Simulation summary

Formula; System; Method; Remark; Result
greenockite (cadmium monosulfide); carbon interstitial (C(i)); r²SCAN+rVV10; -; "Bader charge of the C atom in charge state +4 -0.49 e; Bader charge of the C atom in charge state +3 -0.42 e; Bader charge of the C atom in charge state +2 -0.95 e; Bader charge of the C atom in charge state +1 -0.94 e; Bader charge of the C atom in charge state 0 -0.76 e"
C on N's site in a stack of monoclinic HfO2(010) between TiN(001) electrodes with 3.7 more O per nm²; in the electrode's outer plane at interface 1, at a site bonded to 5 Ti, 9.4×10¹³ per cm²; PBEsol; one site in one model; Q_Bader(C) -1.62 e